DFT results

Cd2MgO3(0 0 1) surface [Cmcm] | r²SCAN | surface formation energy 0.6 J m-2
lithium hexaboride(1 1 1) surface [Pm-3m] | r²SCAN | surface formation energy 1.6 J m-2
Ga3AsTeSe2(1 0 -1) surface [Cm] | r²SCAN+rVV10 | surface formation energy 0.6 J m-2
SnZnCu2Te2Se2(-1 1 1) surface [P1] | r²SCAN+rVV10 (remark: may be polar) | surface formation energy 0.5 J m-2
ReTi2(01-12) surface [P-3m1] | r²SCAN | surface formation energy 2.5 J m-2
BaIn2P2 [P21/m], (10-2) surface | r²SCAN | surface formation energy 0.6 J m-2
V3Ta(2 1 0) surface [Fm-3m] | r²SCAN | surface formation energy 2.6 J m-2
C1b CoMnSb(2 1 0) surface | r²SCAN | surface formation energy 1.5 J m-2
Al2TeS2(3 3 -1) surface [Cc] | r²SCAN | surface formation energy 0.3 J m-2
Y4Ir7Ga6 [Im-3m], (110) surface | r²SCAN | surface formation energy 1.7 J m-2
pavonite (Bi3AgS5), (1 1 -1) slab | r²SCAN+rVV10 | surface formation energy 0.5 J m-2
PdCuF4(1 1 -1) surface [C2/m] | r²SCAN | surface formation energy 0.6 J m-2
Ga3Mg5Ba(0 2 1) surface [Cmcm] | r²SCAN | surface formation energy 0.8 J m-2
Al2GaK4Si3O12Br(1 0 0) surface [Cc] | r²SCAN | surface formation energy 0.9 J m-2
Bi2Sr4O(1 0 1) surface [I4mm] | r²SCAN+rVV10 | surface formation energy 0.8 J m-2
barium triselenide(1 0 2) surface [P-42_1m] | r²SCAN+rVV10 | surface formation energy 0.5 J m-2
GaAl3As4 [P-43m], (210) surface | r²SCAN | surface formation energy 1.0 J m-2
TiGe2O6 [P42/mnm], (110) surface | r²SCAN | surface formation energy 0.9 J m-2
TaSbO4 [Pnna], (010) surface | r²SCAN (remark: may be polar) | surface formation energy 1.4 J m-2
As2Te2Se(0001) surface [R-3m] | r²SCAN+rVV10 | surface formation energy 0.2 J m-2
Sr5Al6O14 [Cmc21], (111) surface | r²SCAN | surface formation energy 1.1 J m-2
Ga4NiTb(1 3 0) surface [Cmcm], NSP calculation | r²SCAN | surface formation energy 1.2 J m-2
W2O3I4(0 0 1) surface [C2/m] | r²SCAN+D4 | surface formation energy 0.1 J m-2
Cd2GeSiAs4(1 0 2) surface [I-4] | r²SCAN+rVV10 | surface formation energy 0.8 J m-2
pyrochlore Ru2Cd2O7(3 1 1) surface | r²SCAN (remark: may be polar) | surface formation energy 1.5 J m-2
Mo2MgO4(1 1 0) surface [Fd-3m] | r²SCAN+U (remark: may be polar) | surface formation energy 1.9 J m-2
YGe3 [Cmcm], (021) surface | GGA-PBEsol | surface formation energy 1.0 J m-2
Cu2RhZr(1 1 1) surface [I4/mmm] | r²SCAN+rVV10 | surface formation energy 2.3 J m-2
cubic perovskite BaNbO3 [Pm-3m], (211) surface | r²SCAN | surface formation energy 1.5 J m-2
VZn2N3(1 0 0) surface [Cmc2_1] | r²SCAN | surface formation energy 1.1 J m-2
Ga4LaCa2(0 0 1) surface [Immm] | r²SCAN | surface formation energy 0.5 J m-2
PbPt(20-21) surface [P6_3/mmc] | r²SCAN | surface formation energy 0.8 J m-2